ωB97X-D3(BJ) run on gaseous CrI2⁺, sextet, rearranged, cation of: chromium diiodide finished: harmonic wavenumber (mode 1 of 3 in ascending order) = 107 cm-1, harmonic wavenumber (mode 2 of 3 in ascending order) = 228 cm-1, harmonic wavenumber (mode 3 of 3 in ascending order) = 286 cm-1
r²SCAN+rVV10 run on β-Si3N4(0001) with 6.0 NH2 and 6.0 NH per nm², band of the N-H stretch of hydrogen-bonded NH2 bonded to two Si (the higher in wavenumber of 2 such; one mode per cell) at the reacting site before the step N-MoF5* + N2H4 → N-MoF4(NHNH2)* + HF (earlier: MoF6 binds at N-H and loses F as HF; one surface proton had also moved), 1.5 nm² cell (remark: such values missed their lab check in r2SCAN+rVV10) finished: harmonic wavenumber = 3002 cm-1, harmonic wavenumber with D in place of H = 2193 cm-1
r²SCAN+rVV10 run on otherwise hydrogen-covered silicon (110) face, gain peak (mostly the Si-H stretch of SiH bonded to Ge and two Si) in the infrared difference spectrum (after less before, reacting groups only, field normal to the surface, 20 cm-1 line width) of the step SiH4(g) → SiH3* + H* (at two bonded surface atoms (bare Ge and bare Ge)), simulation cell of 1.3 nm² (remark: the product may have lower forms) finished: harmonic wavenumber = 2150 cm-1
ωB97X-D3(BJ) run on gaseous SnCl2Br⁺, singlet, cation of: bromodichlorotin finished: harmonic wavenumber (mode 1 of 6 in ascending order) = 84 cm-1, harmonic wavenumber (mode 2 of 6 in ascending order) = 103 cm-1, harmonic wavenumber (mode 3 of 6 in ascending order) = 105 cm-1, harmonic wavenumber (mode 4 of 6 in ascending order) = 308 cm-1, harmonic wavenumber (mode 5 of 6 in ascending order) = 446 cm-1, harmonic wavenumber (mode 6 of 6 in ascending order) = 474 cm-1